Simulation summary

TiZrSi₂ (space group P2₁/m), -0.5% biaxial strain in the (100) plane | DFT (PBE) | maximum distance from Ti to its first-shell neighbors: 2.868 Å | lattice strain perpendicular to the (100) planes: 0.263 %
Ti₂PbSrO₆ (space group I4mm) | DFT (PBEsol) (remark: doubtful) | maximum distance from Ti to its first-shell neighbors: 2.170 Å
Ni₃PdSi₄ (space group Pm), -1% uniaxial strain along [001] | DFT (PBEsol) | atomic volume: 12 Å³/atom
Cd2SeTe (space group R-3m) | PET-OMAD-S (machine-learned potential) | lowest optical phonon frequency at Γ (imaginary shown as negative): 33.48 1/cm
Sc₃InO₆ (space group Cm), +2.4% biaxial strain in the (010) plane | DFT (PBE) | computed electronic band gap: 3.2 eV
RuCoNiAl3 (space group P4mm) | MACE-MPA-0 (machine-learned potential) | formation enthalpy: -0.6 eV atom⁻¹
SnNiCu₂ (space group Fm3̄m) | optB88-vdW | density of states within about 0.2 eV of the Fermi energy: 0.442 states/eV per atom | mean Fermi speed: 7.289 10⁵ m/s
Ga₂MgGeN₄ (space group I4̄), +3% biaxial strain in the (110) plane | PET-MAD-S 1.6 (machine-learned potential) | atomic volume: 12 Å³/atom
TiBr₂, two-dimensional crystal, +1.2% uniaxial strain along a shortest lattice vector | DFT (r2SCAN) (remark: doubtful: the gap is so narrow that the bands may be inverted) | effective mass of electrons: 1.45 mₑ
NbVC₂ (space group P4/mmm) | DFT (PBE) | volumetric mass density: 6.788 g cm⁻³ | average nearest-neighbor distance: 2.167 Å | lattice parameter along the a axis: 3.078 Å | lattice parameter c: 4.334 Å | mean distance d_avg of the 6 nearest atoms from the V site: 2.173 Å
Al₂NiTi (space group I4/mmm) | DFT (PBE) (remark: doubtful) | net spin moment: 0.3 μ_B/atom
TaSi3C4 (space group P3m1) | DFT (r2SCAN) | atomic volume: 11 Å³/atom
GeSiS₂Se₂ (space group C2), +1% uniaxial strain along [001] | GW (G0W0 from PBEsol) | computed lowest direct bandgap: 2.974 eV
SbBN2 (space group P-3m1) | DFT-LDA | atomic volume: 13 Å³/atom
AlIn₂As₃ (space group I4̄m2) | HSE03 | computed electronic band gap: 0.7 eV
AlCu (space group P6̄m2), -2.25% uniaxial strain along [0001] | EAM (force field) | E(ε) − E(0): 3.846 meV atom⁻¹ | tension-positive uniaxial stress: -4.170 GPa
TiCo3O6 (space group R3) | DFT (PBEsol) | net spin moment: 0.3 μ_B/atom
Sc₂HgNaTe₄ (space group P4/mmm) | DFT (PBEsol) | computed electronic band gap: 0.0 eV
Ga2AlB2N5 (space group Imm2), -2.4% biaxial strain in the (001) plane | rVV10 | maximum distance from Ga to its first-shell neighbors: 1.932 Å | lattice strain perpendicular to the (001) planes: 1.705 %
Ba₂RbPCl₂ (space group P6̄m2) | PBE0 | computed electronic band gap: 2.6 eV
InLaN₂ (space group P4/mmm), at 12 GPa | PET-OMat-S (machine-learned potential) | atomic volume: 15 Å³/atom
Sn₃S₅Se (space group P3m1), +3% uniaxial strain along [0001] | HSE06@PBE | computed electronic band gap: 1.4 eV
NbW₃S₈ (space group P6̄m2) | rev-vdW-DF2 | density of states within about 0.4 eV of the Fermi energy: 0.187 states/eV per atom
InGa₅N₆ (space group P2/m) | DFT (PBEsol) | computed lowest direct bandgap: 1.159 eV